Computed values

| crystal | symmetry | case | method | surface energy [J m-2] |
|---|---|---|---|---|
| Ca3GeS2 | Cmcm, #63 | (111) slab | r²SCAN | 0.50 |